Computed values

diamond-cubic germanium, vacancy–hydrogen defect pair (Vac(Ge)–H(i)), lowest-energy configuration for each charge state by DD-r²SCAN (remark: the spin is unsure) => transition level above valence band (0/-1) 0.13 eV, pressure coefficient of the transition level's height above the valence band (0/-1) 0 meV/GPa, pressure coefficient of the transition level's depth below the conduction band (0/-1) 48 meV/GPa
Si/Ti-terminated TiSi(210) with one Ti atom 3.1 Å below the surface replaced by H, axes b < c < a, H sits at the side of the vacancy, whose formation is included by BEEF-vdW on rescaled rev-vdW-DF2 geometries (remark: the same calculation in rev-vdW-DF2 missed its lab check on pure metals) => substitution energy (H taken from gaseous ½ H2, Ti returned to solid Ti) 3.25 eV, segregation energy (from the like site 5.1 Å deep, negative if this site is favored) -0.19 eV